DFT results

With DFT (r2SCAN), we obtain for the point defect Te_Se in ordered TiSe0.5S0.5 [Imm2, #44] (25% Te) a density of states within about 0.4 eV of the Fermi level of 0.325 states/eV per atom.
With SCAN, we obtain for the point defect W_Ta in TaAl3 [Cmmm, #65] (1 in 9) a density of states within about 0.4 eV of the Fermi level of 0.456 states/eV per atom.
With DFT-PBEsol, we obtain for the point defect C_i (q = 0) in delta-TiH2 (48-atom cell) a density of states within about 0.4 eV of the Fermi level of 0.450 states/eV per atom.
Calculations on a neutral Ge vacancy (site 5 of 7) in Ge7C [P-3m1] (48-atom cell) with DFT-PBEsol yield a density of states within about 0.4 eV of the Fermi level of 0.178 states/eV per atom.
Calculations on Pt3PdSi4 [Pmc21, #26] with DFT (LDA) yield a density of states within about 0.4 eV of the Fermi level of 0.252 states/eV per atom.
Calculations on the point defect V_N (q = 0) in TiN [Immm, #71] (under +1% of biaxial strain in the (110) plane, 32-atom cell) with DFT-PBEsol yield a density of states within about 0.4 eV of the Fermi level of 0.413 states/eV per atom.
Calculations on the point defect Li_Cu in Cu2TlTe2 [I4/mmm, #139] (1 in 10) with DFT-PBE yield a density of states within about 0.4 eV of the Fermi level of 0.393 states/eV per atom.
With LAK, we obtain for Ti2Mo2C3 [R3m, #160] a density of states within about 0.4 eV of the Fermi level of 0.446 states/eV per atom.